ZnSiO3(110) [C2/c]/HfGeO4(001) [I41/a] interface by r2SCAN+rVV10 => work of separation (WoS) 1.04 J m⁻², minimum distance across the interface d_min 1.93 Å, interface dipole potential step ΔV 0.114 eV
F-43m SiGe(110) on P-4m2 CdZnTe2(100) [zincblende (110)] by r2SCAN+rVV10 with HSE06 band edges => VBM of SiGe relative to CdZnTe2 0.873 eV, CBM of SiGe relative to CdZnTe2 0.352 eV
FeB-type hafnium monoboride by r2SCAN+rVV10 => theoretical density 12.25 g/cc, formation energy with respect to competing phases 8 meV atom⁻¹, cohesive energy 7.33 eV/atom, N(EF) 0.37 per eV per atom; vs experiment: density 12.19 g/cm³ (orthorhombic)
GaAs(110) [F-43m]/ScAl3N4(010) [Cm] [wurtzite (11-20)] interface by r2SCAN+rVV10 => work of separation (WoS) 1.07 J m⁻², minimum distance across the interface d_min 1.91 Å, interface dipole potential step ΔV 1.21 eV
SiSe2(010) [Ibam]/TiCoSb(100) [F-43m] interface by r2SCAN+rVV10 with HSE06 band edges => VBM of SiSe2 relative to TiCoSb -1.12 eV, CBM of SiSe2 relative to TiCoSb 0.138 eV
Ca4As2O(001) [I4/mmm]/TlCl(110) [Pm-3m] interface, lattice match 2 by r2SCAN+rVV10 with HSE06 band edges => VBM of Ca4As2O relative to TlCl 1.14 eV, CBM of Ca4As2O relative to TlCl 0.734 eV
TiGa3(001) [I4/mmm]/ZnS(100) [F-43m] interface by r2SCAN+rVV10 => minimum distance across the interface d_min 2.60 Å, interface dipole potential step ΔV 0.0378 eV
PbTiO3(100) [P4mm]/KrF2(112) [I4/mmm] interface, lattice match 2 by r2SCAN+rVV10 => work of separation (WoS) 1.39 J m⁻², minimum distance across the interface d_min 2.01 Å, interface dipole potential step ΔV -4.06 eV
Ti2NbO6 in P42/mnm, No. 136 by r²SCAN => calculated band gap 0.00 eV
ZrSiS(001) [P4/nmm]/MnPt(001) [P4/mmm] interface by r2SCAN+rVV10 => work of separation (WoS) 1.66 J m⁻², minimum distance across the interface d_min 2.30 Å, contact potential difference Φ(ZrSiS) − Φ(MnPt) -0.292 eV
monolayer InSe on ZrSiS by r2SCAN+rVV10 with HSE06 band edges (remark: this method failed a lab check: a barrier's change between two contacts, against spectra) => electron injection barrier 0.702 eV, hole injection barrier 1.71 eV
1L PdSe2 contacted by NiTe2 by r2SCAN+rVV10 with HSE06 band edges (remark: this method failed a lab check: a barrier's change between two contacts, against spectra) => electron injection barrier 0.942 eV, hole injection barrier 1.30 eV
ScAlSi in Cmcm, No. 63 by r²SCAN => theoretical density 3.22 g/cc, formation energy with respect to competing phases 11 meV atom⁻¹, cohesive energy 4.71 eV/atom, N(EF) 0.30 per eV per atom
ScSi(001) [Cmcm] contact to HfO2(111) [P21/c], lattice match 2 by r2SCAN+rVV10 with HSE06 band edges (remark: this method failed a lab check: a barrier's change between two metals on one substrate) => electron injection barrier 0.949 eV, hole injection barrier 4.72 eV
R-3m SrSn2As2(0001) on Pmn21 Cu3PSe4(010) by r2SCAN+rVV10 (remark: this method failed a lab check: work of separation) => work of separation (WoS) 0.357 J m⁻²
Pt(111) [Fm-3m]/As2Te3(100) [C2/m] interface by r2SCAN+rVV10 => minimum distance across the interface d_min 2.37 Å, interface dipole potential step ΔV 1.32 eV
V2B3(010) [Cmcm] contact to Ba2ZnAs2(010) [Ibam] by r2SCAN+rVV10 with HSE06 band edges (remark: this method failed a lab check: a barrier's change between two metals on one substrate) => electron injection barrier 0.0622 eV, hole injection barrier 1.05 eV
MgAg(111) [Pm-3m] contact to CaMg2Bi2(0001) [P-3m1] by r2SCAN+rVV10 with HSE06 band edges (remark: this method failed a lab check: a barrier's change between two metals on one substrate) => electron injection barrier 0.653 eV
AlAsO4 (aluminum arsenate) in P3121, No. 152 by r²SCAN => bulk modulus B0 35 GPa; vs experiment: bulk modulus 36 GPa (trigonal)
P4/nmm TaMoN(001) on F-43m ErNiSb(100) by r2SCAN+rVV10 with HSE06 band edges (remark: this method failed a lab check: a barrier's change between two metals on one substrate; 4f levels left out) => electron injection barrier 0.201 eV, hole injection barrier 0.196 eV
NdAlO3(01-12) [R-3c]/SrMoO4(001) [I41/a] interface by r2SCAN+rVV10 => minimum distance across the interface d_min 2.35 Å
Ni3B(011) [Pnma] contact to AlNbO4(110) [C2/m] by r2SCAN+rVV10 with HSE06 band edges (remark: this method failed a lab check: a barrier's change between two metals on one substrate) => electron injection barrier 1.50 eV, hole injection barrier 3.61 eV
Cu2GeSe3(010) [Cc]/Ge(110) [Fd-3m] interface by r2SCAN+rVV10 => work of separation (WoS) 1.75 J m⁻², minimum distance across the interface d_min 2.32 Å, interface dipole potential step ΔV 0.325 eV
GaN(11-20) [P63mc]/Si(100) [Fd-3m] interface by r2SCAN+rVV10 with HSE06 band edges => VBM of GaN relative to Si -2.21 eV, CBM of GaN relative to Si -0.126 eV; vs experiment: the interface of GaN with Si: valence band offset 1.8 eV (in size), conduction band offset 0.5 eV (in size)